Simulation summary

surface reaction CH<sub>3</sub>OH(ads) → CH<sub>3</sub>(ads) + OH(ads) on C<sub>2</sub>H<sub>5</sub>-covered Ru(10-15) (5.9 C<sub>2</sub>H<sub>5</sub> per nm²), lateral cell area: 1.35 nm² by RPBE//rev-vdW-DF2 (remark: the layer rearranges into a higher form than its reference, and a lower one may exist; the layer rearranges into a lower form than its reference; the layer has a lower arrangement that the search missed; the search may have missed a lower arrangement of the layer) -> reverse activation barrier from the separately adsorbed products 1.83 eV
N<sub>2</sub>H<sub>4</sub>* decomposition to 2 NH<sub>2</sub>* on the acetylacetonate-covered Ir(211) surface (1.6 ligands/nm²), 1.82 nm² cell, acac: acetylacetonate by rev-vdW-DF2 (remark: this method missed its lab check on clean surfaces' barriers; the layer has a lower arrangement that the search missed; the layer rearranges into a higher form than its reference, and a lower one may exist; the search may have missed a lower arrangement of the layer) -> reverse activation barrier from the separately adsorbed products 2.39 eV